Calculated properties

## ordered AlP0.8As0.2 (Cm), neutral missing P atom (site 3 of 4), 50-atom cell, chemical potentials of the pure elements
DFT-r2SCAN results
E_f: 4.9 eV

## Cd2Zn4S3Te3 (P3m1), neutral Te vacancy (site 3 of 3), 48-atom cell, from the pure elements
DFT (LDA) results
remark: doubtful: it includes the strain energy of another functional's geometry
E_f: 3.7 eV